When the (010) surface of Pd4Au3Sn2 (C2/m) (8.3 Å film) is calculated with r²SCAN+D3(BJ) (remark: doubtful: it includes the strain energy of another functional's geometry), the E_surf is 1.51 J/m^2.
We ran PET-MAD-S 1.6 (machine-learned potential) on hexagonal Ti3Ir2RhIn3 (P-62m) and found that its C44 is 62.12 GPa, its maximum zone-centre phonon frequency ω_max of the modelled cell is 260.6 cm^-1, its Voigt-Reuss-Hill Poisson ratio ν_VRH is 0.356, its polycrystalline longitudinal elastic wave velocity vl is 4.448 km s⁻¹, its isotropic aggregate VS is 2.102 km s⁻¹ and its Debye characteristic temperature from elastic data is 274.7 K.
When Te incorporated on the I sublattice (TeI) in rhombohedral LaFBrI (R3m) (1-in-7 replacement) is calculated with r²SCAN+D3(BJ), the cell length a is 4.238 Å, the c-axis lattice parameter is 22.53 Å, the doped-site bond distance d_avg, averaged over the 6 nearest neighbours is 3.388 Å and the relative variation of the volume per atom is -0.049 %.
When tetragonal Mn8Si (I4/mmm) is calculated with BEEF-vdW (remark: doubtful: the cells may be in different spin or electronic states, so their differences needn't come from the stated change), the electronic density of states near the Fermi level (within about 0.4 eV) is 1.283 states/eV per atom.
We ran r²SCAN+SOC on the (10-10) surface of hexagonal Au5Cu (P-62m) (17.0 Å thick) and found that its electronic density of states near the Fermi level (within about 0.2 eV) is 0.299 states/eV per atom.
We ran GFN1-xTB (tight binding) on Mo substituting for Nb (7-fold site) in Nb5Se4 (I4/m) (1 in 15) (remark: doubtful: this method may have relaxed the cell to another structure than the given one) and found that its electronic density of states near the Fermi level (within about 0.4 eV) is 1.441 states/eV per atom.
We ran r²SCAN+SOC on the (100) surface of MgLaRhGe2 (I-4m2) (8.3 Å film) and found that its WF is 3.32 eV.
We ran DFT-PBEsol on a neutral La self-interstitial (La_i) in tetragonal LaRuCoB2 (I-4m2) (25-atom cell, chemical potentials of the pure elements) and found that its defect formation enthalpy ΔHf is 3.80 eV.